First-principles data

compound	space group	case	theory	remark	result
Ga3Pd5	Pbam, #55	r2SCAN structure, axes c < a < b	r2SCAN + spin-orbit coupling + Boltzmann transport with a constant mean free path	the same calculation in r2SCAN missed its lab check	single-band carrier concentration at 295 K from the absolute value of the mean RH 1.75 ×10²² cm⁻³; μH(295 K) per nm of mean free path 2.00 cm2/V·s
amorphous HfO2 with 6.7 OH/nm²	-	H2 adsorbed on a full inhibitor layer of acetic acid (bound by AcOH + OH* → C2H3O2* + H2O; 6.7 per nm²), 1.19 nm² cell, gas at 10 Pa	transition-state theory on rev-vdW-DF2//r2SCAN+rVV10	r2SCAN+rVV10 missed its lab check on layers' densities and losses; one patch of a glass that a learned potential made	log10 of the equilibrium fractional coverage by the intact molecule at 250 °C, ignoring reactions -7.2
1,2,4-triazole adsorbed on α-cristobalite SiO2(101) with 4.9 single silanols per nm²	-	coverage 0.61 per nm², intact	r2SCAN+rVV10	-	surface preparation energy (distortion to the adsorption geometry) 0.28 eV; adsorbate distortion energy 0.03 eV; adsorbate-slab interaction energy, excluding deformation energies -1.47 eV; Ec^nl contribution to E_ads -0.23 eV
the first transition state in the aqueous cleavage of the Si-Si bond of SiH3-SiH3 (a cluster model of silicon) by water (helped by H3PO4)	-	3 further explicit waters, etchant at 1 mol/L, direct path with no adduct; at this point: Si-O forms, Si-Si breaks and H transfer	ωB97M-V/SMD//B3LYP-D4	-	bond order (Wiberg) of the Si–Si linkage to the departing fragment 0.40; IAO atomic charge at the Si centre 0.86 e; intrinsic atomic orbital (IAO) charge of the departing silicon -0.13 e; Wiberg bond order of the Si–O bond being formed 0.56
zinc blende AlN co-doped with 25% Zn and 25% Si on the cation sites	-	stress-free, one quasi-random Al24Zn12Si12N48 cell	r2SCAN+rVV10	-	average Bader charge of Al 2.50 e; average Bader charge of Si 3.14 e; average Bader charge of Zn 1.10 e; average Bader charge of N -2.31 e
N-substituted t-phase ZrO2 (space group P42/nmc), 3.12% of anion sites N, 1.56% of O sites vacant for charge compensation	-	clamped to the polar phase's (111) plane at -2% biaxial strain, in its own lowest orientation, Zr32O61N2 cell	r2SCAN	the same calculation in r2SCAN+rVV10 missed its lab check; the tetragonal cell is distorted, and is tetragonal only on average	εr^S (static, mean) 60.9; static ε^S33 in the film frame, fourfold axis at ~55° to the film normal 94.6; lowest principal static dielectric constant at constant strain 19.6; middle principal static relative permittivity at fixed strain 38.8; highest principal component of the static clamped-strain permittivity 124.4
isolated neutral S–Re atom pair	-	lowest electronic state found, relative to the separate atoms	scalar-relativistic LDA	not checked against measurements	pair interaction energy at an interatomic distance of 0.6 Å 902.8 eV; pair interaction energy at an interatomic distance of 0.7 Å 531.3 eV; pair interaction energy at an interatomic distance of 0.8 Å 323.0 eV; pair interaction energy at an interatomic distance of 0.9 Å 197.1 eV
TiO2 in the rutile structure with Bi on 1 of the Ti sites and F on 1 of the O sites in 8 formula units	-	lowest arrangement found, stress-free, space group Cm, the ideal rutile cell's axes a ≤ b, single domain at 0 K and fixed strain	r2SCAN+rVV10 with PBEsol's Born charges and ε∞	this method missed its lab check; undoped rutile TiO2 comes out much too soft	⟨εs⟩ 52.7; static relative permittivity along the a axis 45.5; static εr along b 45.5; c-axis static dielectric constant 67.0
diamond cubic elemental silicon	Fd-3m, #227	substitutional In next to substitutional Al, in its lowest form at each charge	r2SCAN	the pair may not be bound	minimum eigenvalue of the elastic dipole tensor P(q = -2), electron chemical potential at the VBM (positive for a defect that expands the host) 9.2 eV; elastic dipole P_mid (intermediate eigenvalue, positive for outward expansion of the crystal), charge -2, EF = VBM 10.1 eV; largest principal value of the elastic dipole tensor in charge state -2 with the Fermi level at the VBM (positive for lattice expansion) 10.1 eV
C11b WSi2(110) / about 10 Å of melt-quenched TaN / C11b WSi2(110) junction	-	mean of 3 small samples, listed from the bottom up, close-packed rows parallel	r2SCAN + Landauer transport	this method missed its lab check on sharp joins of pure metals; a learned potential made the glass; sensitive to the cell, as the crystal has few channels	area-specific resistance 20.2 fΩ m²
sapphire (aluminium oxide)	-	C-on-Al substitution next to a C-on-Al substitution, charge -2	r2SCAN	leaves out electrons in basins with no nucleus	Al Bader charge averaged over 2 atoms located 3.5 Å from the center of the defect 2.51 e
the reaction MoOCl3* + B* → MoOCl2* + BCl* on Mo(110)	-	-	harmonic transition-state theory on rev-vdW-DF2	this method missed its lab check on barriers; only an estimate, as no saddle converged	log10(kf/s⁻¹) at 200 °C, per site at unit coverages 1.6; log10(kf/s⁻¹) at 300 °C, per site at unit coverages 3.7; log10(kf/s⁻¹) at 400 °C, per site at unit coverages 5.2; log10 of the site-normalized backward rate constant in s⁻¹ at unit coverages, 300 °C 5.8
slab model of the orthorhombic Pca21 ZrO2 (011) surface (free-standing, 8 cation layers)	-	polar axis c, with 1 × (Cl⁻ added on the positive face and H⁺ added on the negative face) per 38 Å² cell	r2SCAN+rVV10	not checked against measurements	mid-film polar off-centering as a proportion of bulk, measured along the bulk off-centering direction 107 %; magnitude of the cation off-centring relative to the anions, parallel to the surface, at the centre of the film 0.218 angstrom; surface-normal component of the polar displacement at mid-thickness (cations vs. anions, toward the positive face) 0.218 angstrom
amorphous InGaZnO4 of low density (4.75 g/cm³)	-	O atom (bonded to 1 Ga and 2 Zn at 1.81 to 1.92 Å), defect-free, quenched sample 8	LAK on r2SCAN geometries	such values missed their lab check; a learned potential made the glass	¹⁷O quadrupole coupling constant (C_Q) 3.46 MHz
Ru(0001), with a quarter layer of O in hcp hollows (2×2)	-	surface Ru atom (bonded to 9 Ru, and to O of the adsorbate; 1.2 Å below the adsorbate-free surface's top heavy atom) beside intact adsorbed O2, coverage 0.99 per nm²	RPBE ΔSCF on r2SCAN+rVV10 geometries	at best metastable, as a reacted form is lower	Ru 3d5/2 BE (vs. EF, one-point calibration to experiment) 279.81 eV; Ru 3d5/2 core-level shift with respect to the substrate line -0.18 eV
Ti5Si3(0001) slab with Si/Ti termination and a CH3 adsorbate layer	-	1.44 nm² cell	rev-vdW-DF2	not checked against measurements; the surface itself rearranges; at best metastable in rev-vdW-DF2; the program warned about an electronic state	mean energy of adsorption per adsorbed species at 12.5 nm⁻² (more negative = stronger binding, zero = unbound) -1.43 eV